polar orthorhombic (Pca21) Hf0.5Zr0.5O2 with Ti on 6.25% of the cation sites, stress-free, one quasi-random Hf15Zr15Ti2O64 cell, uniform polarization reversal with the polar and spacer layers swapping roles by r2SCAN+rVV10 (remark: this method missed its lab check; another path to the same state is lower; real films switch at far lower fields) → intrinsic coercive field from the path's steepest slope (forward) 13.3 MV/cm, intrinsic coercive field from the path's steepest slope (backward) 13.5 MV/cm
low-density amorphous InGaZnO4 (5.53 g/cm³), Ga atom (neighbours O at 1.76, 1.82 and 1.94 Å; H at 1.72 Å; nearest metal Zn at 3.03 Å; 1.72 Å from the defect) at an O vacancy holding one H (charge +1; as H on metal; the missing O was bonded to 1 In and 2 Ga; nearest metals Ga at 1.8 Å, Ga at 1.8 Å, In at 2.2 Å, Zn at 3.4 Å and In at 3.4 Å) by LAK on r2SCAN geometries (remark: such values missed their lab check; a learned potential made the glass) → quadrupole coupling C_Q of ⁷¹Ga -30.2 MHz, field-gradient asymmetry η 0.78
gas-phase dissociative ionization e⁻ + GaMe2(NHMe) → GaMe(NHMe)⁺ + CH3 + 2 e⁻ by B2GP-PLYP-D3(BJ)//ωB97X-D3(BJ) (remark: not checked against measurements) → thermochemical threshold energy at 0 K 9.34 eV
hexagonal GaN, interstitial Ni, in the lowest-energy configuration along its migration path by HSE06 (remark: a rival form or path lies close; not checked against measurements) → relaxation volume (charge +2, Fermi level at the valence band top) 9.9 Å³, relaxation volume (charge +2, Fermi level at the conduction band bottom) 22.1 Å³
beta-Si3N4, Y substitutional on Si, q = -1, without phonon-carrier scattering, orientational average by HSE06 (partly with r2SCAN force constants) + T-matrix and Boltzmann transport (remark: the same calculation in r2SCAN missed its lab check on dopants that give free carriers; the defect's scattering is probably a little low; rough, as it's largely extrapolated to long waves; this method makes the pure crystal's conductivity far too high) → lattice thermal conductivity at 300 K (1e21 defects/cm³) 17.9 W/(m K)
ZnCl⁻ + NSi2H6 channel of dissociative attachment to ZnCl(NSi2H6) in the gas phase by ωB97M-V//ωB97X-D3(BJ) (remark: not checked against measurements) → thermochemical threshold energy at 0 K 1.70 eV
EtCp adsorbed on Ni/Si-terminated NiSi(010) (axes b < a < c) by rev-vdW-DF2 (remark: this method missed its lab check) → formation energy (against CH4(g) and H2(g)) 5.18 eV
two-atom system of uncharged Cs and Ta in free space, head-on impact, CM-frame energies, lowest electronic state obtained by scalar-relativistic LDA (remark: not checked against measurements) → distance of closest approach (at 300 eV) 1.008 Å, distance of closest approach (at 1000 eV) 0.752 Å, distance of closest approach (at 3000 eV) 0.554 Å
parallel bilayer of boron phosphide on WS2 sliding from AbA Bc to AbA Ca stacking, registry given bottom first, anions in caps, strained to a shared lattice constant a by optB86b-vdW (remark: not checked against measurements; only one of the two stackings is stable, so it can't switch) → change in the electrostatic potential step (vacuum above minus below) -20.7 mV, switchable 2D polarization (half the magnitude of the change in the vertical dipole per area) 0.092 pC/m
polar orthorhombic (Pca21) HfO2 with In on 3.12% of the cation sites and Nb on 3.12% of the cation sites, stress-free, one quasi-random Hf30InNbO64 cell by HSE06 (remark: not checked against measurements) → theoretical band gap (counting any defect levels) 4.8 eV
cleavage of hydrogen from surface-bound CH3CH2CH2, with CH3CH2CH and H both staying adsorbed, on C54-TiSi2(111) terminated by silicon by rev-vdW-DF2 (remark: not checked against measurements) → reaction energy (each species adsorbed separately) 0.34 eV
substitutional Ta at a top-layer Si site of the Si-terminated Mo3Si(110) surface by BEEF-vdW on rescaled rev-vdW-DF2 geometries (remark: the same calculation in rev-vdW-DF2 missed its lab check on pure metals) → substitution energy (Ta taken from solid Ta, Si returned to solid Si) 2.35 eV, segregation energy (from the like site 3.2 Å deep, negative if this site is favored) 0.64 eV
Ir(111)-(2×2)-O (θ = 1/4, fcc sites), C atom (bonded to 3 H and C; one of 3 alike) of intact adsorbed AlEt3, coverage = 0.98/nm2 by PBEsol ΔSCF on r2SCAN+rVV10 geometries (remark: not checked against measurements; at best metastable, as a reacted form is lower) → core-level C 1s binding-energy shift (relative to C bonded to 3 H and C in gaseous AlEt3, after adding the adsorbate-free surface's work function) -1.27 eV
amorphous In-Ga-Zn oxide (In:Ga:Zn = 1:1:4), O atom (bonded to 1 In, 1 Ga and 2 Zn; 2.80 Å from the defect) at an O vacancy (charge +2; the missing O was bonded to 1 In, 1 Ga and 1 Zn; nearest metals In at 2.2 Å, Zn at 2.3 Å, Ga at 2.8 Å, Zn at 3.1 Å and Zn at 3.4 Å) by HSE06 on r2SCAN geometries (remark: such values missed their lab check; a learned potential made the glass) → quadrupole coupling C_Q of ¹⁷O 2.69 MHz
monoclinic HfO2, N substitutional on O, 3-fold Hf-coordinated O site, mean distance 2.08 Å, total magnetic moment 1 μB for q = +4 and 0 μB for q = +3, metastable configuration for q = +3 by r2SCAN (remark: it has rearranged away from the named sites; one charge is never the lowest (negative U); the host also self-traps holes; such energies were too low in their lab check) → vertical photoionization energy (hole release from charge +4) 2.54 eV
adsorbed cyclic CH2CH2CH2CH2CH2 on the CoAl(110) surface exposing both Al and Co by optB88-vdW//rev-vdW-DF2 (remark: the same calculation in rev-vdW-DF2 missed its lab check) → adsorption energy (negative if bound) -0.58 eV, formation energy (against CH4(g) and H2(g)) 2.89 eV